{"formula": "At1 Hg1", "sg": "F-43m", "case": "on the lattice of AgAt", "xc": "LAK", "electronic density of states near the Fermi level (within about 0.2 eV) [states/eV per atom]": 0.579, "⟨vF⟩ [10⁵ m/s]": 5.127}